| formula | case | theory | remark | IAO atomic charge of germanium in the electronic ground state [e] |
|---|---|---|---|---|
| Ge(001) with an overlayer of GeO2 | Ge atom (bonded to 1 O at 1.80 Å and 2 Ge at 2.59 to 2.62 Å; 0.0 Å from the defect's centre; 0.3 Å into the Ge from the interface) at a Ge dangling bond (backed by two Ge and one O) (charge -1; 0.3 Å into the Ge from the interface) in a stack | HSE06 | one small model of the interface | 0.42 |